{"compound": "Mo9NiSi6", "space_group": "C2", "system": "neutral Mo vacancy (6-fold site), 32-atom cell", "method": "r2SCAN+SOC", "DOS within ~0.4 eV of E_F [states/eV per atom]": 0.520}
{"compound": "YB6", "space_group": "Pm-3m", "system": "Au substituting for Y, 1 in 4", "method": "DFT-PBEsol", "DOS within ~0.4 eV of E_F [states/eV per atom]": 0.126}